DFT results

[GGA-PBEsol] BaSrUNiO₆ [F4̄3m] (remark: doubtful: the cell and its end members may not have kept one structure): alloy formation enthalpy from the Fm3̄m parent compounds Ba₂UNiO₆ and Sr₂UNiO₆ = 3.904 meV/atom